{"compound": "BaAgZrF7", "space_group": "Pnma, no. 62", "method": "r2SCAN meta-GGA", "mean net atomic charge of Ag from Bader analysis [e]": 0.82, "mean net atomic charge of Ba from Bader analysis [e]": 1.77, "mean net atomic charge of Zr from Bader analysis [e]": 2.86, "mean net atomic charge of F from Bader analysis [e]": -0.78}
{"compound": "Sc6Al2C", "space_group": "Fm-3m", "method": "r2SCAN meta-GGA", "mean net atomic charge of Sc from Bader analysis [e]": 1.31, "mean net atomic charge of Al from Bader analysis [e]": -2.34, "mean net atomic charge of C from Bader analysis [e]": -2.44}
{"compound": "Sc2AuGa", "space_group": "P4/mmm, no. 123", "method": "r2SCAN meta-GGA", "mean net atomic charge of Sc from Bader analysis [e]": 1.55, "mean net atomic charge of Au from Bader analysis [e]": -1.83, "mean net atomic charge of Ga from Bader analysis [e]": -1.28}
{"compound": "Ag2ZnI3Br", "space_group": "Pmn2_1, no. 31", "method": "r2SCAN+rVV10", "mean net atomic charge of Ag from Bader analysis [e]": 0.37, "mean net atomic charge of Zn from Bader analysis [e]": 0.86, "mean net atomic charge of I from Bader analysis [e]": -0.36, "mean net atomic charge of Br from Bader analysis [e]": -0.52}
{"compound": "Li3Cu4Ga2", "space_group": "P-3m1", "method": "r2SCAN meta-GGA", "mean net atomic charge of Li from Bader analysis [e]": 0.84, "mean net atomic charge of Cu from Bader analysis [e]": -0.50, "mean net atomic charge of Ga from Bader analysis [e]": -0.26}
{"compound": "SrMgBi2", "space_group": "I4/mmm, no. 139", "method": "r2SCAN+rVV10", "mean net atomic charge of Sr from Bader analysis [e]": 1.39, "mean net atomic charge of Mg from Bader analysis [e]": 1.50, "mean net atomic charge of Bi from Bader analysis [e]": -1.45}
{"compound": "AgAu14Ge", "space_group": "Amm2, no. 38", "method": "r2SCAN meta-GGA", "mean net atomic charge of Ag from Bader analysis [e]": 0.26, "mean net atomic charge of Au from Bader analysis [e]": -0.05, "mean net atomic charge of Ge from Bader analysis [e]": 0.44}
{"compound": "Sc2Mn4Si5", "space_group": "Ibam", "method": "r2SCAN meta-GGA", "mean net atomic charge of Sc from Bader analysis [e]": 1.48, "mean net atomic charge of Mn from Bader analysis [e]": 0.26, "mean net atomic charge of Si from Bader analysis [e]": -0.80}
{"compound": "C6H14Cl2N2O2Zn", "space_group": "P-1, no. 2", "method": "r2SCAN+rVV10", "mean net atomic charge of N from Bader analysis [e]": -0.77, "mean net atomic charge of H from Bader analysis [e]": 0.14, "mean net atomic charge of Zn from Bader analysis [e]": 1.20, "mean net atomic charge of C from Bader analysis [e]": 0.21, "mean net atomic charge of O from Bader analysis [e]": -0.76, "mean net atomic charge of Cl from Bader analysis [e]": -0.68}
{"compound": "CaMgBi2", "space_group": "I4/mmm, no. 139", "method": "r2SCAN+rVV10", "mean net atomic charge of Ca from Bader analysis [e]": 1.41, "mean net atomic charge of Mg from Bader analysis [e]": 1.49, "mean net atomic charge of Bi from Bader analysis [e]": -1.45}
{"compound": "Na3PaPu2Se6", "space_group": "C2/m, no. 12", "method": "r2SCAN+rVV10", "mean net atomic charge of Na from Bader analysis [e]": 0.86, "mean net atomic charge of Pa from Bader analysis [e]": 2.06, "mean net atomic charge of Pu from Bader analysis [e]": 1.61, "mean net atomic charge of Se from Bader analysis [e]": -1.31}
{"compound": "MgRuSb", "space_group": "Pnma, no. 62", "method": "r2SCAN meta-GGA", "mean net atomic charge of Mg from Bader analysis [e]": 1.60, "mean net atomic charge of Ru from Bader analysis [e]": -1.04, "mean net atomic charge of Sb from Bader analysis [e]": -0.56}